Calculated properties

Compound & Symmetry & System & Method & Remark & Result \\
\hline
one Zr atom on free-standing monolayer 1H-MoS2 with two S vacancies, one in each face and as close as they can be & - & where it lands, in a periodic sheet of 79 atoms & r2SCAN+rVV10 & - & HOMO energy relative to the vacuum level on the atom's side -5.50 eV; energy of the lowest unoccupied state referenced to the atom-side vacuum level -4.29 eV \\
BCl$_2$ adsorbed on the Ir(111) surface & - & - & rev-vdW-DF2 & this method missed its lab check & energy of formation from HCl(g), BH$_3$(g) and H$_2$(g) -3.26 eV \\
the reaction Ru(CH3)Cp(CO)* → Ru(CH3)(Cp)* + CO* on Ru(0001) & - & - & RPBE//rev-vdW-DF2 & - & activation barrier relative to the adsorbed reactant 0.03 eV \\
oxygen–xenon neutral-atom pair in isolation & - & lowest electronic state found, classical scattering, repulsive part of the potential, O projectile on a stationary Xe target, lab-frame energy & scalar-relativistic r2SCAN & not checked against measurements & nuclear stopping cross-section S$_n$(E) at E = 112 eV 69.3 eV Å²; nuclear stopping cross-section S$_n$(E) at E = 337 eV 126 eV Å²; nuclear stopping cross-section S$_n$(E) at E = 1122 eV 202 eV Å²; nuclear stopping cross-section S$_n$(E) at E = 3366 eV 277 eV Å² \\
β-Si3N4 & P63/m & Be on Si's site, charge -2, no free-carrier scattering, 1e20 defects/cm³ & PBEsol (partly with r2SCAN force constants) + T-matrix and Boltzmann transport & the same calculation in r2SCAN missed its lab check on dopants that give free carriers; the defect's scattering is probably a little low; the change in the bonds probably reaches beyond the atoms calculated; this method makes the pure crystal's conductivity far too high & average defect scattering rate of 2 THz phonons from the force-constant difference alone 0.15 ns⁻¹; average defect scattering rate of 3 THz phonons from the force-constant difference alone 1.5 ns⁻¹; average defect scattering rate of 4 THz phonons from the force-constant difference alone 2.3 ns⁻¹; average defect scattering rate of 6 THz phonons from the force-constant difference alone 26 ns⁻¹; average defect scattering rate of 8 THz phonons from the force-constant difference alone 58 ns⁻¹; average defect scattering rate of 12 THz phonons from the force-constant difference alone 96 ns⁻¹ \\
rupture of the Si–N linkage upon OH⁻ attack on Si(NHSiH$_3$)$_2$(NH$_2$)–NH$_2$ (a molecular model of silicon nitride) in aqueous media & - & 3 extra explicit H2O, [etchant] = 1 M, associative pathway & DLPNO-CCSD(T)/CBS//B3LYP-D4 plus ωB97M-V/SMD solvation & this method missed its lab check; in ωB97M-V/SMD it lies below a neighboring minimum, so is no barrier from that side & ΔG(separated reactants → TS2) at 25 °C (H transfer) 42.9 kJ mol⁻¹; G(TS3, Si-N breaking) − ΣG(isolated reactants) at 25 °C 17.0 kJ mol⁻¹ \\
dissociative electron ionisation of an isolated CHF$_2$CF$_2$ molecule into C$_2$HF$_3$⁺, atomic fluorine and 2 outgoing electrons & - & parent molecule: 1,1,2,2-tetrafluoroethyl radical & r2SCAN-D4//ωB97X-D3(BJ) & not checked against measurements & thermochemical reaction threshold ΔE(0 K) 12.40 eV \\
bromine abstraction from adsorbed Al(N(CH$_3$)$_2$)3Br by the aluminum/scandium-terminated (111) face of Al$_3$Sc to leave Al(N(CH$_3$)$_2$)3 and Br on the surface & - & - & r2SCAN+rVV10//rev-vdW-DF2 & this method puts whole depositions too far uphill & ΔE$_{rxn}$ (species adsorbed separately) -0.12 eV \\
a-InGaZnO$_4$ (low density, 4.75 g/cc) & - & O atom (bonded to 1 In and 2 Ga; 2.76 Å from the defect) at an O vacancy holding one H (charge -1; as H on metal; the missing O was bonded to 1 Ga and 3 Zn; nearest metals Ga at 1.7 Å, Zn at 1.8 Å, Zn at 2.1 Å, Ga at 3.7 Å and In at 3.7 Å) & HSE06 on r2SCAN geometries & such values missed their lab check; a learned potential made the glass; it may ionize in a larger cell; metals trap two of the electrons, and in HSE06 such forms are almost never as stable as charge +1 & ¹⁷O C_Q 4.74 MHz \\
gas-phase reaction FeCpCl(CO)2 → FeCpCl(CO) + CO & - & - & PBE0-D3(BJ) & this method missed its lab check; a ground state's spin is unsure & enthalpy of bond dissociation at 298 K 95.9 kJ mol⁻¹; ΔS$_{rxn}$ at 298 K and 1 bar 178 J/(mol K) \\
polar orthorhombic ZrO$_2$ (space group Pca2_1) with 3.12% of the cations replaced by Sc and 1.56% of the anions replaced by Cl & - & cell and ions relaxed to zero stress, single Zr$_{31}$ScO$_{63}$Cl SQS cell & r²SCAN & not checked against measurements & computed energy band gap (counting any defect levels) 4.34 eV \\
HfO$_2$/nitrided SiO$_2$/Si(001) & - & Si atom (bonded to 4 O at 1.62 to 1.66 Å; 2.7 Å into the amorphous SiO2 from the Si/SiO2 interface at the channel's upper face) in a stack & r2SCAN ΔSCF on HSE06 geometries & atoms' shifts narrowly missed their lab check; one small model of the interface; the frozen core made Si's shifts 12% too large in test molecules; includes this model's interface dipole & ΔBE(Si 2p) vs. the mean in the Si interior 3.50 eV \\
carbon–molybdenum neutral-atom pair in isolation & - & lowest-energy electronic solution found, head-on encounter, energy as E$_{CM}$ & scalar-relativistic ωB97M-V & not checked against measurements & r$_{min}$(E = 1000 eV) 0.4002 angstrom; r$_{min}$(E = 3000 eV) 0.2563 angstrom \\
the gas-phase dissociation Ni(CO)2(OH2)⁺ → Ni(CO)(OH2)⁺ + CO & - & - & ωB97M-V//ωB97X-D3(BJ) & not checked against measurements; unsure, as CCSD(T) disagrees; the double hybrid and the other functionals disagree & dissociation energy at 0 K 0.91 eV \\
AlCl3 on free-standing monolayer MoS2 with 1/16 of the top-layer S atoms removed & - & coverage 0.72 per nm², intact & r2SCAN+rVV10 & not checked against measurements & adsorption energy relative to ½ Al$_2$Cl$_6$ -0.15 eV \\
amorphous Ga-Zn mixed oxide with a molar Ga-to-Zn ratio of 1:1 & - & O atom (bonded to 4 Zn; 3.14 Å from the defect) at an O vacancy holding two H (charge +2; as one H on metal and a hydroxyl; the missing O was bonded to 2 Ga and 2 Zn; nearest metals Ga at 1.8 Å, Zn at 2.6 Å, Zn at 2.9 Å, Ga at 3.0 Å and Zn at 3.1 Å) & r²SCAN & not checked against measurements; a learned potential made the glass; without the cell's charged background, about 0.2 eV higher per unit of positive charge; with the core hole its sign may differ & initial-state O 1s core-level binding energy shift relative to the O average in the defect-free film 0.26 eV; O 1s binding energy shift in the initial-state approximation, relative to the same atom without the defect 0.14 eV \\